germanium (Ge), O at an interstitial site next to substitutional N, charge-state-specific ground-state geometry / DFT-HSE06 / transition level ε(-/0) measured from the VBM 0.34 eV / d(E_T − E_V)/dp, 0/-1 level -7 meV/GPa / rate of change with pressure of E_C − E_T for the (0/-1) level 58 meV/GPa
reaction Ti(N(CH3)2)2Cp(NH)* → Ti(N(CH3)2)2CpN* + H* on N/Ti-terminated TiN(100) / harmonic transition-state theory on optB88-vdW//rev-vdW-DF2 (remark: the same calculation in rev-vdW-DF2 missed its lab check on barriers) / 200 °C forward rate constant, log10(k/s⁻¹) -2.6 / 300 °C forward rate constant, log10(k/s⁻¹) 0.2 / 400 °C forward rate constant, log10(k/s⁻¹) 2.2 / log10(k_rev/s⁻¹) at 300 °C, per site at unit coverages 5.8
monoclinic HZO (HfZrO4) [No. 7], H at an interstitial site next to substitutional C on the O site, polar orthorhombic phase, Hf and Zr in alternate (001) planes, charge +3, at a 3-fold site of O, C1 symmetry, local vibrational mode: the 5th highest of 5, an asymmetric O-C-O stretch / DFT-r2SCAN (remark: the structure may be metastable in r2SCAN) / KE(defect C)/KE(mode) 0.61 / fractional contribution to the kinetic energy of the mode from one oxygen atom located 1.46 Å from the defect carbon 0.23 / fractional contribution to the kinetic energy of the mode from one oxygen atom located 1.44 Å from the defect carbon 0.08 / KE(defect H)/KE(mode) 0.03
Cu single atom + V_S(top) in free-standing 1H-NbS2 monolayer, at the top of the penetration barrier / rev-vdW-DF2 / energy penalty for distorting the sheet 2.94 eV
amorphous In-Ga oxide (In:Ga = 2:1), In atom (bonded to 5 O at 1.99 to 2.23 Å), defect-free, quenched sample 1 / LAK on r2SCAN geometries (remark: such values missed their lab check, which had only other elements; a learned potential made the glass; the sign means little, as η is near 1) / ¹¹⁵In quadrupolar coupling constant C_Q 209 MHz
a-InGaZnO4 cooled at a rate of 3 × 10¹² K/s, O atom (bonded to 2 In and 2 Zn; 2.80 Å from the defect) at an O vacancy holding two H (charge 0; as two H on metals; the missing O was bonded to 2 In and 1 Zn; nearest metals In at 2.0 Å, In at 2.1 Å, Zn at 2.2 Å, Ga at 2.9 Å and Zn at 3.3 Å) / DFT-r2SCAN (remark: not checked against measurements; a learned potential made the glass; with the core hole its sign may differ) / ΔE_B(O 1s, initial state) with respect to the pristine-film O average 0.42 eV / initial-state O 1s core-level shift (CLS) from the same atom's binding energy in the pristine structure 0.07 eV
gas-phase reaction Al(CH3CH(CH2)CH3)3 → Al(CH3CH(CH2)CH3) + CH3CH(CH3)CH2CH2CH(CH3)CH3 / CCSD(T)//PBE0-D3(BJ) (remark: not checked against measurements) / ΔH_rxn at 298 K 131.9 kJ/mol
polar orthorhombic (space group No. 29) Hf0.5Zr0.5O2 co-substituted with La (3.12% of cation sites) and Gd (3.12% of cation sites) plus compensating O-site vacancies (1.56% of O sites), no applied stress, one SQS realization with cell contents Hf15Zr15LaGdO63 / DFT-HSE06 / ε_r^S (static, mean) 23.4 / clamped static relative permittivity along a (long axis) 20.4 / ε_b at fixed strain (static) 24.5 / low-frequency dielectric constant along [001], the polar axis, at constant strain 25.2
[Mg(C2H4NO2)(H2O)4]+ (solvent: water), octahedral, singlet, ligand bound by 1 amine N and 1 carboxyl O; ligand, in any protonation state: glycinate / ωB97M-V/SMD//B3LYP-D4 with no outer waters / IAO charge on Mg 1.65 e / intrinsic atomic orbital charge on the glycinate ligand -0.87 e / mean IAO partial charge on the H₂O ligands 0.05 e / IAO charge on the most positive H 0.435 e
the gas-phase reaction TeCl2 + H2O → TeCl(OH) + HCl / CCSD(T)//PBE0-D3(BJ) (remark: not checked against measurements; the barrier from the reactants' complex may be much higher) / ΔH‡ (298 K), one step, relative to separated reactants 57.3 kJ/mol
fluorinated (10-10) facet of wurtzite-phase ZnO carrying 11.9 F per square nanometre, top Zn atom (originally bonded to 4 F and 1 O) carrying 2 CH3COO (the surface has 2 F fewer), simulation cell with a 1.34 nm² cross-section parallel to the surface / r2SCAN+rVV10 (remark: the surface is metastable, as it has a lower form) / Bader charge of the Zn atom 1.40 e / Σq_Bader over the ligands -1.33 e / Zn atom outward displacement 1.59 Å / shortest zinc–surface bond length 1.96 Å / remaining back-bond count of the Zn atom to the surface 2
clean rutile TiO2(110) surface, C atom (in C3H9Si; bonded to 3 H and Si; C-Si 1.86 Å; one of 2 alike) of the adsorbed product of the step SiMe3(NMe2) → SiMe3* + NMe2*, adsorption density 0.87 nm⁻² / PBEsol ΔSCF on r2SCAN+rVV10 geometries (remark: not checked against measurements; the product may have lower forms) / C 1s core-electron binding energy (CEBE) relative to that of C with 3 H and one Si as bonded neighbours in the free Me3SiNMe2 molecule -0.22 eV
clean (111) facet of Cu, reaction [C2H5O]* + Hf(MeCp)2Me(OMe) → Me* + [C2H5O]Hf(MeCp)2(OMe) (Hf(MeCp)2Me(OMe) = methoxo(methyl)bis(methylcyclopentadienyl)hafnium) at a full inhibitor layer of ethanol (bound by EtOH → C2H5O* + ½ H2; 4.7 per nm²), less one molecule per cell,, at a gas pressure of 10 Pa, in a 1.48 nm² simulation cell / transition-state theory on optB88-vdW//r2SCAN+rVV10 (remark: not checked against measurements; with estimated vibrations) / Arrhenius desorption energy E_des of the gaseous product, T = 250 °C 1.08 eV / base-10 logarithm of the product desorption rate constant in s⁻¹ at 250 °C 9.7
the gas-phase dissociative electron attachment e⁻ + WO2H → WO2⁻ + H / r2SCAN-D4//ωB97X-D3(BJ) (remark: not checked against measurements) / thermochemical onset at 0 K 1.24 eV
CH3N(CH3)CH2CN(CH2)CH3 adsorbed on the Si-terminated NiSi2(111) surface / rev-vdW-DF2 / minimum adsorbate–surface C–Si distance 1.91 Å / minimum adsorbate–surface C–Ni distance 2.08 Å / minimum adsorbate–surface N–Si distance 2.01 Å / maximum C-N bond length within the adsorbate 1.52 Å / d_C–C of the adsorbed species 1.52 Å
gas-phase dissociative ionization e⁻ + Hf(MeCp)2Me → Hf(MeCp)Me⁺ + MeCp + 2 e⁻ / r2SCAN-D4//ωB97X-D3(BJ) (remark: not checked against measurements) / thermochemical onset at 0 K 10.40 eV